monoclinic TaGaO4 (C2/m) / SevenNet-l3i5+D3(BJ) (machine-learned potential) / formation energy -2.45 eV per atom
monoclinic wolframite-type WCuO4 (P2/c), +3% biaxial strain in (010), no Poisson relaxation / r²SCAN (remark: not the ground state) / calculated band gap 0.73 eV; vs experimental value: unstrained WCuO4 (P-1): band gap = 2.25 eV
cubic Sc3MgO (Pm-3m), shear strain of +3% between the [110] and [001] directions / r²SCAN / density of states within about 0.2 eV of the Fermi level 0.525 states/eV per atom / energy relative to the unstrained cell 4.080 meV/atom / shear stress 2.403 GPa
hexagonal WGe2 (P6222), at the lattice parameters of CrGe2 / CHGNet 0.3.0 (machine-learned potential) (remark: without LO-TO splitting) / highest zone-center phonon 230 cm⁻¹
rhombohedral VB2 (R-3m), +0.8% strain applied along the [0001] axis / rSCAN / density of states within about 0.2 eV of the Fermi level 0.192 states/eV per atom
L21 AlCo2Ta, -1.5% strain applied along the [110] axis / GGA-PBEsol (remark: without LO-TO splitting) / highest zone-center phonon 337 cm⁻¹
monoclinic In4TeSeS2 (Cm) / r2SCAN+D3(BJ) / hole mass (harmonic mean over directions) 0.283 m_e / highest zone-centre vibration of the computed cell 291.9 cm⁻¹
orthorhombic WTiB (Cmcm) / GGA-PBEsol / density of states within about 0.2 eV of the Fermi level 0.498 states/eV per atom / shear modulus (Hill average) 135.8 GPa / Young's modulus (Hill average) 345.8 GPa / resistivity times mean free path, ρλ (mean over directions) 10.64 10⁻¹⁶ Ω m² / Poisson's ratio (Hill average) 0.273 / longitudinal speed of sound in a polycrystal 6.244 km/s